Calculated properties

At the r2SCAN level, a Si vacancy near the SiO$_2$/4H-SiC(1$\bar{1}$00) interface (at a depth of 1.9 Å in the 4H-SiC from interface 1, site bound to 4 C) (remark: one site in one model; the same calculation in HSE06 missed its lab check) shows an effective electron correlation energy, U_eff, of the defect in charge state -2 of 0.63 eV and an effective electron correlation energy, U_eff, of the defect in charge state -3 of 0.60 eV.

According to HISS, La on Hf's site near the interface of monoclinic HfO2(001) on amorphous SiO2 (site 0.9 Å inside monoclinic HfO$_2$, counted from interface 2, coordinated to 7 O) (remark: one site in one model; involves a charge at which the stack's own anions bond to each other; the same calculation in HSE06 missed its lab check) has an effective electron correlation energy, U_eff, of the defect in charge state 0 of 0.03 eV.